Computed values

According to r2SCAN+rVV10 with HSE06 band edges, a film of scheelite-type SrZnF4(001) on rosiaite-type PbSb2O6(10-12) has a band offset VBM(film) − VBM(substrate) of -3.54 eV and a band offset CBM(film) − CBM(substrate) of 0.898 eV.